Computed values

Task: estimate the r²SCAN result for yttrium silver germanide (YAg2Ge2) in #139.
Answer: bulk modulus 93 GPa

Q: What does r²SCAN give for CuIrSiS4 in Imma?
A: The volume is 16.6 Å³ per atom.

Q: What does r²SCAN give for La2P3N7 in #15?
A: The mean Bader charge (La) is 2.08 e, the mean Bader charge (P) is 3.56 e and the mean Bader charge (N) is -2.12 e.

Q: What does r²SCAN give for francium lead fluoride (Fr2PbF6) in #164?
A: The electrons per atom (filled shells, Pb 6s) is 0.8, the band centre from the valence band top (filled shells, Pb 6s) is -5.46 eV, the electrons per atom (filled shells, Pb 6p) is 0.7, the band centre from the valence band top (filled shells, Pb 6p) is -2.26 eV, the electrons per atom (filled shells, F 2p) is 5.6 and the band centre from the valence band top (filled shells, F 2p) is -0.74 eV.

Q: What does r2SCAN+rVV10 give for CaHAsO4·2H2O in Cc?
A: The shear modulus is 19.4 GPa, the Young's modulus is 51.6 GPa, the Poisson ratio is 0.33, the density is 2.84 g/cm³, the hydrostatic bulk modulus is 50.1 GPa and the universal anisotropy index is 1.4.
Measurements on it find a density of 2.68 g/cm³ (pharmacolite, monoclinic).

Task: estimate the r²SCAN result for the 193Ir Mössbauer spectrum of calcium rhodium iridium silicide (CaRhIrSi2) in #119.
Answer: isomer shift against Ir metal (Ir) 0.06 mm/s

Q: What does r2SCAN+U give for bismuth nickel iron oxide (BiNi2FeO6) in #146?
A: The elastic constant (C15) is -6.4 GPa.

Task: estimate the r²SCAN result for lanthanum iridium tin antimonide (La2Ir4SnSb3) in #115.
Answer: electrons per atom (filled shells, Sn 5s) 1.3, band centre from the Fermi level (filled shells, Sn 5s) -8.13 eV, electrons per atom (filled shells, Sn 5p) 2.6, band centre from the Fermi level (filled shells, Sn 5p) -3.73 eV, electrons per atom (filled shells, Sb 5s) 1.5 and band centre from the Fermi level (filled shells, Sb 5s) -10.62 eV

Task: estimate the r²SCAN result for SrAg4Ga2 intermetallic in #136.
Answer: formation energy -0.21 eV per atom

Q: What does r²SCAN give for lanthanum germanide (La5Ge4) in #62?
A: The elastic constant (C11) is 109 GPa, the elastic constant (C12) is 27.4 GPa, the elastic constant (C13) is 33.7 GPa, the elastic constant (C22) is 103 GPa, the elastic constant (C23) is 32.0 GPa and the elastic constant (C33) is 109 GPa.

Q: What does r2SCAN+rVV10 give for lead cadmium selenide (Pb3CdSe4) in #166?
A: The electron mass (in the ab plane) is 0.26 m_e and the electron mass (along c) is 0.18 m_e.

Q: What does r²SCAN give for ScPd3Pt in C2/m?
A: The unscreened plasma energy of free electrons is 3.74 eV, the least unscreened plasma energy over polarisations is 3.23 eV, the plasmonic quality −ε1/ε2 at 633 nm is 0.01, the sunlight absorbed by an opaque piece is 40 %, the daylight through a 10 nm film is 21 % and the width of hyperbolic range is 0.00 eV.

Task: estimate the r²SCAN result for Zr6NiAl2 intermetallic in #189.
Answer: permittivity at 633 nm (ε1) -0.20 and permittivity at 633 nm (ε2) 26

Q: What does r²SCAN give for dysprosium manganese germanide (DyMnGe) in #62?
A: The states at the Fermi level is 0.84 per eV per atom.

Task: estimate the r2SCAN+rVV10 result for C22H32CuF2N4O6 in #2.
Answer: hole mass (at 2° from a) 37 m_e

Q: What does r2SCAN+U give for TlNi3O6 in C2/m?
A: The volume is 11.8 Å³ per atom.

Task: estimate the r2SCAN+rVV10 shifted to the HSE06 gap result for strontium tin fluoride (SrSnF4) in #129.
Answer: refractive index at 589 nm (across c) 1.85 and refractive index at 589 nm (along c) 1.74

Task: estimate the r²SCAN result for Ca3RuIn3Sn2 in P-62m.
Answer: sizes of spin moments (with spin-orbit coupling, Ru) 0.30 μB

Task: estimate the r²SCAN result for CrMn3Ni12 intermetallic in #123.
Answer: volume 11.1 Å³ per atom

Task: estimate the r²SCAN result for yttrium cobalt gallium carbide (YCo2GaC) in #63.
Answer: band centre from the Fermi level (filled shells, Ga 4p) -2.88 eV, electrons per atom (filled shells, C 2p) 3.2 and band centre from the Fermi level (filled shells, C 2p) -4.04 eV

Task: estimate the r2SCAN+U shifted to the HSE06 gap result for RbFeO2 in Pbca.
Answer: onset of direct absorption at 1 per μm 4.76 eV, calculated onset above band gap 0.00 eV, onset of direct absorption at 10 per μm 4.77 eV, direct absorption at 589 nm 0.00 per μm and efficiency of an ideal solar cell 0.5 μm thick by direct absorption 0.0 %

Q: What does r²SCAN give for CaZn11Ga in C2/m?
A: The electrons per atom (filled shells, Zn 3d) is 10, the band centre from the Fermi level (filled shells, Zn 3d) is -7.83 eV, the electrons per atom (filled shells, Ga 4s) is 1.6, the band centre from the Fermi level (filled shells, Ga 4s) is -7.16 eV, the electrons per atom (filled shells, Ga 4p) is 3.6 and the band centre from the Fermi level (filled shells, Ga 4p) is -3.96 eV.

Q: What does r²SCAN give for Zn9GaAl2 in P4/mmm?
A: The nearest neighbours (Zn–Al) is 2.75 Å, the nearest neighbours (Zn–Zn) is 2.75 Å and the nearest neighbours (Zn–Ga) is 2.76 Å.

Q: What does r²SCAN give for PdAg4Au4 intermetallic in #139?
A: The mean interband ε2 from 800 to 2500 nm is 29.

Q: What does r2SCAN+U shifted to the HSE06 gap give for sodium thallium titanium fluoride (NaTl2TiF6) in #139?
A: The calculated onset above band gap is 3.05 eV, the onset of direct absorption at 10 per μm is 5.96 eV, the direct absorption at 589 nm is 0.00 per μm and the efficiency of an ideal solar cell 0.5 μm thick by direct absorption is 0.7 %.

Q: What does r²SCAN give for LaNiCuAs2 in I-4m2?
A: The band centre from the Fermi level (filled shells, Cu 3d) is -3.60 eV, the electrons per atom (filled shells, As 4s) is 1.6, the band centre from the Fermi level (filled shells, As 4s) is -11.69 eV, the electrons per atom (filled shells, As 4p) is 3.8 and the band centre from the Fermi level (filled shells, As 4p) is -3.92 eV.

Task: estimate the r2SCAN+rVV10 result for Li2CdSnBr6 in R3.
Answer: mean Bader basin volume (Li) 3.9 Å³, mean Bader basin volume (Cd) 17.4 Å³, mean Bader basin volume (Sn) 23.5 Å³ and mean Bader basin volume (Br) 36.7 Å³

Task: estimate the r2SCAN+rVV10 result for Cs2HgZrSe4 in Fddd.
Answer: formation energy -1.26 eV per atom

Task: estimate the r2SCAN+rVV10 result for C8H11NO7 in #2.
Answer: mean Bader basin volume (C) 7.8 Å³, mean Bader basin volume (H) 2.7 Å³, mean Bader basin volume (O) 16.3 Å³ and mean Bader basin volume (N) 15.0 Å³

Task: estimate the r2SCAN+rVV10 result for cesium yttrium uranium telluride (Cs3YU2Te6) in #12.
Answer: other spins edge below the valence band top 1.43 eV and other spins edge above the conduction band bottom 0.26 eV

Task: estimate the r²SCAN result for B2 TiCo in Pm-3m.
Answer: site moments (Ti) -0.27 μB and site moments (Co) 1.40 μB

Q: What does r²SCAN give for Hf3TiPd12 intermetallic in #123?
A: The states at the Fermi level per eV per atom of its element (Hf 5d) is 0.060, the states at the Fermi level per eV per atom of its element (Ti 3d) is 1.20 and the states at the Fermi level per eV per atom of its element (Pd 4d) is 0.032.